First-principles data

| Formula | System | Functional | Shortest oxygen–titanium distance, from the molecule to the surface [angstrom] | Δz of the precursor's Mo from the undisturbed layer's top heavy atom, positive above it [angstrom] | net molecular charge in the adsorbed state (Bader partitioning) [e] |
|---|---|---|---|---|---|
| clean TiN(100) | Mo(CO)6 adsorbed on a full inhibitor layer of isopropanol (bound by iPrOH → C3H7O* + ½ H2; 5.0 per nm²), less one molecule per cell,, 1.78 nm² cell | r2SCAN+rVV10 | 2.21 | 0.5 | -0.49 |